First-principles data

r²SCAN run on tetragonal AsMn₂ in P4/nmm finished: net spin moment = 2.49 μB/atom
r²SCAN run on monoclinic Co₂Fe₃Pd in P2/m (remark: doubtful: it relaxed to a cell whose proportions differ from the given one's by over 8%) finished: net spin moment = 2.21 μB/atom
HSE06 run on rhombohedral FeLiO₆Pb₂ in R3 finished: net spin moment = 0.50 μB/atom
optB86b-vdW run on tetragonal O₄TaTi in I4₁md finished: net spin moment = 0.17 μB/atom
LDA run on trigonal AuCoCu in P3m1 finished: net spin moment = 0.54 μB/atom
LDA run on CrTiSi3C5 in P3m1, -1% biaxial strain in the (0001) plane finished: net spin moment = 0.20 μB/atom
WC run on cubic AlGaTi₂ in Fm3̄m, using the Sc₂GaAl cell parameters finished: net spin moment = 0.11 μB/atom
r²SCAN run on tetragonal Al₄CuNi₂ in I4/mmm, using the Ni₂CuZn₄ cell parameters finished: net spin moment = 0.00 μB/atom
r²SCAN run on tetragonal CCo₂RuSc in P4/mmm, (001)-plane biaxial strain: -1% finished: net spin moment = 0.28 μB/atom
PBEsol run on Cs2VI3F in Immm finished: net spin moment = 0.43 μB/atom
r2SCAN+rVV10 run on rhombohedral C₇Cr₂Si₂Ti₃ in R3m, using the Ti₃Mo₂Si₂C₇ cell parameters finished: net spin moment = 0.29 μB/atom
HISS run on Mg2ZnCo2O5 in Imm2 finished: net spin moment = 0.60 μB/atom
rVV10 run on trigonal HfMoS₂Te₂ in P3̄m1 finished: net spin moment = 0.36 μB/atom
HISS run on MnZnO2 in P-4m2 finished: net spin moment = 1.25 μB/atom
SCAN+rVV10 run on CoRh2Zn in P4/mmm finished: net spin moment = 0.89 μB/atom
r2SCAN+D3(BJ)-ATM run on rhombohedral AlO₃Ti in R3̄, (0001) in-plane biaxial strain of +1%, no out-of-plane cell relaxation finished: net spin moment = 0.20 μB/atom
PBEsol run on orthorhombic NiPt₅ in Amm2 finished: net spin moment = 0.32 μB/atom
r²SCAN run on MnSeF in P3m1, +2.25% shear strain between [11-20] and [1-100] finished: net spin moment = 1.33 μB/atom
r²SCAN run on Ti4SiGe3 in Cm, on the lattice of Sn4SiGe3 finished: net spin moment = 0.37 μB/atom
r²SCAN run on rhombohedral NiPt in R3̄m, (101̄0)-plane biaxial strain: +1.5% finished: net spin moment = 0.57 μB/atom; vs expt.: unstrained NiPt (disordered, Fm-3m): saturation moment per atom 0.25 μB (disordered, vibrating sample magnetometer)
HISS run on triclinic AgCuO₁₀Se₄ in P1̄ finished: net spin moment = 0.00 μB/atom
BEEF-vdW run on Cs2KMoBr3F3 in Fmm2 finished: net spin moment = 0.30 μB/atom
PBEsol run on trigonal Co₄FePd in P3m1, using the FeCo₄Ni cell parameters finished: net spin moment = 1.05 μB/atom
r2SCAN+rVV10 run on tetragonal Fe₄Ga₃ in I4/mmm finished: net spin moment = 1.40 μB/atom